Formula & Symmetry & Theory & L* & CIELAB a* & b* (CIELAB color) & C*$_{ab}$ \\
\hline
RhMgGe & #129 & r²SCAN & 76 & 0.00 & 2 & 2 \\
BaAg2ScSe4 & I222 & r²SCAN+rVV10 & 51 & -3 & -14 & 14 \\